Calculated properties

crystal  symmetry  system  method  remark  E − E(most stable terrace site) [eV]
cubic ruthenium aluminide  No. 221  atomic O_ads on the (110) face, unreconstructed (5 4 -1), [1-11]-oriented steps, w = 10.9 Å, step-site O at 1 per 10.3 Å of step, coordination 1 Al(edge) + 1 Al(terrace) + 1 Ru(edge)  PBEsol  not checked against measurements  0.03
cubic tungsten  No. 229  atomic N_ads on the (110) face, step-site N bonded to 2 edge plus 1 terrace W neighbors, non-reconstructed (5 4 -1) slab, steps ∥ [1-11], 11.6 Å terraces, 8.2 Å of step per adsorbate  PBEsol  not checked against measurements  0.08